Task: estimate the MACE-MPA-0 (machine-learned potential) result for trigonal rubidium lithium uranium oxide Rb<sub>2</sub>Li<sub>4</sub>UO<sub>6</sub> (space group P-3m1).
Answer: ΔH<sub>f</sub> -2.27 eV per atom

Task: estimate the r²SCAN result for UCoSb (space group F-43m) (remark: doubtful).
Answer: ΔH<sub>f</sub> -0.39 eV per atom

Q: What does HSE give for hexagonal intermetallic ScAgZn<sub>4</sub> (space group P6<sub>3</sub>mc)?
A: The ΔH<sub>f</sub> is -0.20 eV per atom.

Q: What does SevenNet-l3i5 (machine-learned potential) give for CrPt2Zn (space group P4/mmm) (remark: doubtful: it relaxed to a cell whose proportions differ from the given one's by over 8%)?
A: The ΔH<sub>f</sub> is -0.35 eV per atom.

Task: estimate the MS1 result for monoclinic strontium zirconium lead oxide Sr<sub>2</sub>ZrPbO<sub>6</sub> (space group P2<sub>1</sub>/c) (remark: doubtful: it includes the strain energy of another functional's geometry).
Answer: ΔH<sub>f</sub> -2.62 eV per atom

Q: What does GGA-PBEsol give for tetragonal lithium sodium silver oxide LiNa<sub>2</sub>AgO<sub>2</sub> (space group I4/mmm)?
A: The ΔH<sub>f</sub> is -1.12 eV per atom.

Task: estimate the r²SCAN result for monoclinic palladium silver germanide Pd<sub>8</sub>AgGe<sub>2</sub> (space group C2/m).
Answer: ΔH<sub>f</sub> -0.31 eV per atom

Task: estimate the SevenNet-0 (machine-learned potential) result for Ti2TaRh (space group Ama2).
Answer: ΔH<sub>f</sub> -0.45 eV per atom

Q: What does OFR2 give for WPt7 (space group Fm-3m)?
A: The ΔH<sub>f</sub> is -0.06 eV per atom.

Task: estimate the MACE-MPA-0 (machine-learned potential) result for rhombohedral Ga<sub>3</sub>AlN<sub>2</sub>As<sub>2</sub> (space group R3m).
Answer: ΔH<sub>f</sub> -0.24 eV per atom

Task: estimate the OFR2 result for AgCu8 (space group I4/mmm) (remark: doubtful: it includes the strain energy of another functional's geometry).
Answer: ΔH<sub>f</sub> 0.04 eV per atom

Q: What does rVV10 give for monoclinic C<sub>10</sub>H<sub>8</sub>I<sub>2</sub>N<sub>2</sub>Pd (space group C2/c)?
A: The ΔH<sub>f</sub> is -0.14 eV per atom.

Task: estimate the rSCAN result for TaRuCoPt (space group Pmmm) (remark: doubtful: it includes the strain energy of another functional's geometry).
Answer: ΔH<sub>f</sub> -0.40 eV per atom

Q: What does LDA give for tetragonal copper cadmium aluminum telluride CuCd<sub>2</sub>AlTe<sub>4</sub> (space group I-42m) (remark: doubtful: it includes the strain energy of another functional's geometry)?
A: The ΔH<sub>f</sub> is -0.32 eV per atom.

Task: estimate the rev-vdW-DF2 result for trigonal Ti<sub>4</sub>S<sub>5</sub>Se<sub>2</sub>Te (space group P3m1).
Answer: ΔH<sub>f</sub> -1.15 eV per atom

Task: estimate the optB86b-vdW result for AlCu5 (space group P2/m) (remark: doubtful: it includes the strain energy of another functional's geometry).
Answer: ΔH<sub>f</sub> -0.08 eV per atom

Task: estimate the LDA result for orthorhombic indium aluminum telluride InAlTe<sub>2</sub> (space group Pnma).
Answer: ΔH<sub>f</sub> -0.27 eV per atom

Q: What does GGA-PBEsol give for orthorhombic strontium tin telluride Sr<sub>3</sub>SnTe<sub>4</sub> (space group Pmm2)?
A: The ΔH<sub>f</sub> is -1.35 eV per atom.

Q: What does PET-OMat-S (machine-learned potential) give for tetragonal iron cobalt aluminum silicide Fe<sub>2</sub>Co<sub>2</sub>Al<sub>3</sub>Si (space group P4/mmm) (P4/mmm site ordering, fraction of unlike pairs = 8%)?
A: The ΔH<sub>f</sub> is -0.50 eV per atom.

Q: What does r²SCAN give for tetragonal intermetallic Fe<sub>3</sub>ZnCd<sub>2</sub> (space group P4/mmm)?
A: The ΔH<sub>f</sub> is 0.23 eV per atom.

Task: estimate the GGA-PBEsol result for Li2GeBr4 (space group I4/mmm).
Answer: ΔH<sub>f</sub> -1.06 eV per atom

Q: What does WC give for trigonal La<sub>2</sub>Cs<sub>2</sub>TeSe<sub>3</sub> (space group P3m1) (remark: doubtful: it includes the strain energy of another functional's geometry)?
A: The ΔH<sub>f</sub> is -1.71 eV per atom.

Q: What does r²SCAN give for hexagonal intermetallic NbMoCo<sub>6</sub> (space group P-6m2)?
A: The ΔH<sub>f</sub> is 0.05 eV per atom.

Task: estimate the HSE06+D3(BJ) result for trigonal AsS<sub>2</sub> (space group P-3m1).
Answer: ΔH<sub>f</sub> -0.03 eV per atom